DFT results

When monoclinic C11H14BCoF4 [Cc, #9] is calculated with r2SCAN+rVV10, the C–H nearest-neighbor distance is 1.08 Å, the B–F nearest-neighbor distance is 1.40 Å and the Co–C nearest-neighbor distance is 2.01 Å.
We ran r2SCAN+U on Sr3V5O12 [I41/acd] and found that its electron DOS effective mass is 9.1 m_0, its effective density of states at the conduction band edge at 300 K is 6.9e+20 cm^-3, its ΔE to next CB (same spin) is 0.00 eV, its energy distance to the bottom of the conduction band of opposite spin is 1.03 eV, its mh* is 10 m_0 and its density of states effective mass of holes is 8.1 m_0.
When orthorhombic SrCu5Si2 [Immm, #71] is calculated with r²SCAN, the orbital-resolved DOS at EF for Sr 4d (eV⁻¹ per Sr atom) is 0.49, the orbital-resolved DOS at EF for Cu 3d (eV⁻¹ per Cu atom) is 0.12 and the orbital-resolved DOS at EF for Si 3p (eV⁻¹ per Si atom) is 0.51.
We ran r²SCAN on rhombohedral LaPd4In2Al [R-3m, #166] and found that its Pd–Al nearest-neighbor distance is 2.53 Å, its Pd–In nearest-neighbor distance is 2.66 Å and its La–Pd nearest-neighbor distance is 3.21 Å.
When rhombohedral Mg2Rh3Sb2 [R3m, #160] is calculated with r²SCAN, the volume-normalized absorption cross section of a small nanosphere in water (400–700 nm) is 21 μm²/μm³ and the volume-normalized absorption cross section of a small nanosphere in water (700–1350 nm) is 5.6 μm²/μm³.
We ran r²SCAN on orthorhombic K2RuO3(OH)2 [P212121, #19] and found that its bulk modulus is 31 GPa.
We ran HSE06 on CaGa2GeO6 [C2/c] and found that its calculated band gap is 4.56 eV.
We ran r²SCAN on monoclinic PdPt4B [C2/c, #15] and found that its magnitude of the B quadrupole coupling constant is 0.448 MHz and its highest-frequency B NQR line is 0.224 MHz.
When orthorhombic Cu3MnTe2S2 [Cmm2, #35] is calculated with r²SCAN, the Cu 3d electron count per atom (filled states) is 9.7, the centroid of the occupied Cu 3d PDOS (EF = 0) is -2.61 eV, the Mn 3d electron count per atom (filled states) is 5.6, the centroid of the occupied Mn 3d PDOS (EF = 0) is -2.79 eV, the Te 5s electron count per atom (filled states) is 1.9 and the centroid of the occupied Te 5s PDOS (EF = 0) is -11.34 eV.
When triclinic C12H18N2Zn [P-1, #2] is calculated with r2SCAN+rVV10, the Vzz at the Zn nucleus is -14.5 ×10²¹ V/m², the electric field gradient asymmetry η at the zinc nucleus is 0.30, the magnitude of the Zn quadrupole coupling constant is 42.8 MHz and the highest-frequency Zn NQR line is 12.6 MHz.
We ran r²SCAN on hexagonal TaVB4 [P6/mmm, #191] and found that its average imaginary part of the interband relative permittivity (800–2500 nm) is 64.
We ran r²SCAN on LaMg2Cu2 [I4/mmm] and found that its magnitude of the Mg quadrupole coupling constant is 4.12 MHz, its highest-frequency Mg NQR line is 1.24 MHz, its Vzz at the Cu nucleus is -4.29 ×10²¹ V/m², its electric field gradient asymmetry η at the copper nucleus is 0.00, its magnitude of the Cu quadrupole coupling constant is 22.8 MHz and its highest-frequency Cu NQR line is 11.4 MHz.